Calculated properties

Task: estimate the HSE06 result for Al-site Ga (GaAl) in trigonal Al2CN5Ti8 (#164) (x_Ga = 16.7%).
Answer: density of states N(E) averaged over approximately EF ± 0.4 eV 0.224 states/eV per atom

Task: estimate the HSE06 result for W-site Rh (RhW) in monoclinic O4SrW (#15) (1 of 4 replaced) (remark: doubtful).
Answer: theoretical widest band gap in the vicinity of the Fermi level 1.681 eV